Calculated properties

[GGA-PBE] FeRuBi2O6 (R3), +0.8% uniaxial strain along [0001]: D(E) averaged from about 0.2 eV below to about 0.2 eV above E_F = 0.671 states/eV per atom, spin polarization near E_F = -3.24 %, maximum spin magnetic moment on a single atom = 3.680 μB, energy relative to the unstrained structure = 0.407 meV atom⁻¹, uniaxial stress (tension positive) = 0.510 GPa
[r²SCAN] stannite copper manganese tin selenide, +1.8% shear strain between [001] and [100]: D(E) averaged from about 0.2 eV below to about 0.2 eV above E_F = 0.099 states/eV per atom, spin polarization near E_F = 10.91 %, maximum spin magnetic moment on a single atom = 4.159 μB
[WC] AgZn3B (P6/mmm), at 6 GPa: D(E) averaged from about 0.2 eV below to about 0.2 eV above E_F = 0.193 states/eV per atom
[GGA-PBE] Nb3Ta (Fm-3m): D(E) averaged from about 0.2 eV below to about 0.2 eV above E_F = 1.416 states/eV per atom, mean carrier speed at the Fermi energy = 5.402 10⁵ m/s
[r²SCAN] Ti2Ag (I4/mmm), at 4.5 GPa: D(E) averaged from about 0.2 eV below to about 0.2 eV above E_F = 0.633 states/eV per atom, mean carrier speed at the Fermi energy = 3.623 10⁵ m/s
[LAK] HfMnLa2O6 (P4/mmm): D(E) averaged from about 0.2 eV below to about 0.2 eV above E_F = 0.282 states/eV per atom, spin polarization near E_F = 9.01 %, maximum spin magnetic moment on a single atom = 4.058 μB
[PBE+SOC] Cu (Fm-3m): D(E) averaged from about 0.2 eV below to about 0.2 eV above E_F = 0.303 states/eV per atom, mean carrier speed at the Fermi energy = 10.88 10⁵ m/s
[GGA-PBEsol] NiPtFe2 (Pmm2), -1.5% biaxial strain in the (010) plane: D(E) averaged from about 0.2 eV below to about 0.2 eV above E_F = 0.864 states/eV per atom, mean carrier speed at the Fermi energy = 3.084 10⁵ m/s, spin polarization near E_F = -44.58 %, maximum spin magnetic moment on a single atom = 2.634 μB, energy relative to the unstrained structure = 8.167 meV atom⁻¹, mean biaxial stress (tension positive) = -7.155 GPa
[r²SCAN] CrTiTaC (P-3m1): D(E) averaged from about 0.2 eV below to about 0.2 eV above E_F = 0.823 states/eV per atom
[GGA-PBE] TiNbGe2Si2 (C2): D(E) averaged from about 0.2 eV below to about 0.2 eV above E_F = 0.274 states/eV per atom
[PBE+D3] Ag5CuSn2 (Pmm2), +2.25% shear strain between [010] and [100]: D(E) averaged from about 0.2 eV below to about 0.2 eV above E_F = 0.286 states/eV per atom
[GGA-PBEsol] hcp iridium (P6_3/mmc), +3% biaxial strain in the (11-20) plane, other dimensions held: D(E) averaged from about 0.2 eV below to about 0.2 eV above E_F = 1.353 states/eV per atom